formula, space group, system, theory, result
K₂CaCd₂Te₄, "C2/m, No. 12", -, DFT-r2SCAN, ε_s 12
Ca₃Zn₂Ga, "P4/mmm, No. 123", -, WC, lowest optical phonon frequency at Γ (imaginary shown as negative) 89.20 cm⁻¹
TiIn₆, "Fm-3m, No. 225", -, MACE-MPA-0 (machine-learned potential), E_f 0.0 eV/atom
VTaRh₆, "P4/mmm, No. 123", -, optB86b-vdW, average DOS within approximately ±0.2 eV of the Fermi level 0.544 states/eV per atom
Al₄AsSb₃, "Pmm2, No. 25", -, HISS, theoretical band-gap energy 1.7 eV
Ag₆Au₂Te₃Se, "R3, No. 146", -, PET-OMat-S (machine-learned potential), E_f -0.1 eV/atom
Ra₂LaMoO₆, "Fm-3m, No. 225", under biaxial strain of -1% in the (001) plane, DFT-PBEsol, theoretical band-gap energy 0.0 eV
MgMo₂O₄, "Fd-3m, No. 227", pressure: 3 GPa, PET-OMAD-S (machine-learned potential), atomic volume 11 Å³ per atom